| compound | space group | case | method | result |
|---|---|---|---|---|
| TiNbN₂ | No. 74 | - | MACE-MPA-0 (machine-learned potential) | lowest optical phonon at the zone centre (negative if imaginary) -56.52 cm⁻¹ |
| SrCuSnO₄ | No. 107 | - | MACE-MPA-0 (machine-learned potential) | lowest optical phonon at the zone centre (negative if imaginary) -121.0 cm⁻¹ |
| CrTiNbN₃ | No. 156 | - | PET-OMat-S (machine-learned potential) | lowest optical phonon at the zone centre (negative if imaginary) 116.3 cm⁻¹ |
| Ba₂TiPbO₆ | No. 123 | - | SevenNet-0 (machine-learned potential) | lowest optical phonon at the zone centre (negative if imaginary) -324.9 cm⁻¹ |
| InAl₃Sb₂As₂ | No. 38 | - | PBE+D4 | lowest optical phonon at the zone centre (negative if imaginary) 34.06 cm⁻¹ |
| PbSnSSe | No. 25 | [010]–[100] shear strain: +3% | GGA-PBE | lowest optical phonon at the zone centre (negative if imaginary) 22.98 cm⁻¹ |
| ZrSiS | No. 129 | (001) plane strained biaxially by +1%, remaining dimensions unchanged | MACE-MPA-0 (machine-learned potential) | lowest optical phonon at the zone centre (negative if imaginary) 137.5 cm⁻¹ |
| MgCoO₂ | No. 166 | - | PET-OMat-S (machine-learned potential) | lowest optical phonon at the zone centre (negative if imaginary) 219.2 cm⁻¹ |
| cubic Cs₂ZrI₆ | - | -0.8% biaxial strain parallel to (001) | GGA-PBEsol | lowest optical phonon at the zone centre (negative if imaginary) 10.47 cm⁻¹; mean electronic relative permittivity 4.860; long-wavelength refractive index (mean over directions) 2.204 |
| InScAl2N4 | P3m1 | - | r²SCAN | lowest optical phonon at the zone centre (negative if imaginary) 87.58 cm⁻¹; mean electronic relative permittivity 5.337 |
| CsNbF₆ | No. 148 | -1% strain applied along the [0001] axis | GGA-PBEsol | lowest optical phonon at the zone centre (negative if imaginary) 35.46 cm⁻¹; mean electronic relative permittivity 2.237; long-wavelength refractive index (mean over directions) 1.496; birefringence (extraordinary less ordinary index) 0.026 |
| hexagonal La2O3 | P-3m1 | - | PW91 | lowest optical phonon at the zone centre (negative if imaginary) 98.82 cm⁻¹ |